When F trapped at a vacancy of Ti in Ti2AlC [P63/mmc] is calculated with r2SCAN+rVV10 on rescaled r2SCAN geometries (remark: not checked against measurements; the lone vacancy reconstructs, with one Al atom moved from its own site to a site of Ti), the log₁₀ c_v for 50% F trapping at 100 °C (c_v in vacancies per host atom) is -25.9, the log₁₀ c_v for 50% F trapping at 400 °C (c_v in vacancies per host atom) is -14.4 and the log₁₀ c_v for 50% F trapping at 800 °C (c_v in vacancies per host atom) is -9.1.